Simulation summary

compound	space group	functional	excess enthalpy over a mechanical mixture of Fm3̄m Cs₂LiLaCl₆ and Fm3̄m K₂LiLaCl₆ [meV atom⁻¹]
tetragonal LaLiKCsCl₆	#119	PBE	1.370